Compound  Space group  Case  Functional  Computed band-gap energy [eV]  measured
InGa6As5Sb2  Imm2  at 1.5 GPa  HSE06  0.7  -
D019 Fe3Sn  P63/mmc  -1.2% biaxial strain in the (0001) plane  HSE06  0.0  -
ZnTe (zinc telluride)  P6_422, no. 181  -  HSE06  1.3  ZnTe (phase not stated): band gap 2.26 eV (300 K, direct; zincblende and wurtzite not distinguished)
Ga2GeSe  I-42d, no. 122  -  HSE06  1.1  -
ordered RuAl0.5Ga0.5  P4/mmm, no. 123  -  LDA (VWN)  0.0  -
MgGa2Se3Te  P1  +0.75% uniaxial strain along [010]  HSE06  2.6  -
NaBiSn2O6  R3  -  HSE06  3.3  -
GaGeP  P3m1, no. 156  +1.5% shear strain between [0001] and [11-20]  r²SCAN  1.1  -